compound & space group & method & colour CIELAB (L*) & colour CIELAB (a*) & colour CIELAB (b*) & colour CIELAB (C*) \\
\hline
La3Cu2Al3 & Cmcm & r2SCAN & 82 & -3 & 0.00 & 3 \\
Sr2MgAu4Al3 & P-4m2, no. 115 & r2SCAN & 87 & 2 & 0.00 & 2 \\
ZrPdSb & Pnma, no. 62 & r2SCAN & 74 & 1 & 0.00 & 1 \\
Mg2Ag5Au5 & C2/m, no. 12 & r2SCAN & 91 & 1 & 16 & 16 \\
Mg5Ag6Zn & Immm, no. 71 & r2SCAN & 86 & -4 & -9 & 10 \\
TiMoAs2 & P-3m1, no. 164 & r2SCAN & 78 & 0.00 & 6 & 6 \\
δ-titanium dihydride & Fm-3m, no. 225 & r2SCAN & 78 & 1 & 4 & 4 \\
Chevrel-phase AgMo6Se8 & - & r2SCAN & 71 & 0.00 & 3 & 3 \\
ScTi2Cu4 & I4/mmm, no. 139 & r2SCAN & 78 & 2 & 6 & 6 \\
KInH & R-3m & r²SCAN+rVV10 & 69 & -5 & 2 & 6 \\
SrPt2Al3 & C2/m, no. 12 & r2SCAN & 84 & -2 & 17 & 17 \\
Th4PdPt3 & Pmm2 & r2SCAN & 76 & 1 & 10 & 10 \\
Y2PtAuIn4 & Amm2, no. 38 & r2SCAN & 80 & 1 & 2 & 3 \\
LaPt3Si & I4mm, no. 107 & r2SCAN & 77 & -4 & 5 & 6 \\
Y2MgHfN & P4/mmm, no. 123 & r2SCAN & 73 & 2 & -2 & 3 \\
LiTh2Si2 & P4/mbm & r2SCAN & 79 & 0.00 & -1 & 1 \\